DFT results

| Compound | Symmetry | Case | Method | Theoretical bandgap [eV] |
|---|---|---|---|---|
| CsBiSTe | R3m, rhombohedral | (112̄0)-oriented surface, 6.5 Å thick layer | HLE17 | 1.55 |